Simulation summary

clean Ru(0001) surface, inhibitor layer of benzotriazole (bound by benzotriazole → C6H5N3*), 1.57 nm² cell
functional: optB88-vdW//r2SCAN+rVV10
remark: r2SCAN+rVV10 missed its lab check on layers' densities and losses
reaction energy per molecule for raising the grafting density from 0 to 0.6 nm⁻²: -3.90 eV
reaction energy per molecule for raising the grafting density from 0.6 to 1.3 nm⁻²: -3.50 eV
reaction energy per molecule for raising the grafting density from 1.3 to 1.9 nm⁻²: -3.02 eV
reaction energy per molecule for raising the grafting density from 1.9 to 2.5 nm⁻²: -2.43 eV

V_O in a-In-Ga-Zn-O (In:Ga:Zn = 5:1:3), 168-atom sample no. 4
functional: HISS + transition-state theory with r2SCAN prefactors
remark: a learned potential made the glass; not checked against measurements; the highest saddle's energy is only estimated; corrected for the glass's own relaxation
Ea from an Arrhenius fit of the defect diffusivity over 100–400 °C, charge state +2: 1.85 eV
log10 of the Arrhenius prefactor of the diffusivity in cm²/s for charge +2 between 100 and 400 °C: -1.2